DFT results

Task: estimate the RPBE//rev-vdW-DF2 result for the elementary step CH3CH2O* + * → CH3CHO* + H* on Cu(111).
Answer: E_a from the adsorbed reactant 1.18 eV

Q: What does PBEsol give for charge-compensated Y-doped tetragonal Hf0.5Zr0.5O2 (P42/nmc) with Y on 6.25% of cation sites and vacancies on 1.56% of O sites (lattice-matched to the polar phase's (001) plane under -1% biaxial strain, own minimum-energy orientation, cation disorder from a single Hf15Zr15Y2O63 SQS) (remark: not checked against measurements)?
A: The mean electronic dielectric constant is 5.30.

Task: estimate the RPBE//r2SCAN+rVV10 result for the reaction SiH3CH3(g) → SiH2CH3* + H* (dissociative adsorption) at neighbouring atoms of two dimers in one row (bare Si and bare Si) on clean Si(001)-(2×1) surface (in-plane supercell area 2.36 nm²) (remark: not checked against measurements).
Answer: adsorption energy prior to reaction, negative for binding 0.08 eV

Task: estimate the PBEsol result for perovskite SrTiO3 with 1 Hf for Ti in 4 formula units ((110) film at 0% biaxial strain, space group P1, pseudocubic axes a ≤ b) (remark: not checked against measurements; for one orientation of the dopants; omits the quantum motion that keeps real SrTiO3 non-polar; includes local shifts around the defects).
Answer: average a-axis polar displacement of titanium atoms 0.057 angstrom, average b-axis polar displacement of titanium atoms 0.058 angstrom and site-averaged Ti polar displacement δ_c 0.075 angstrom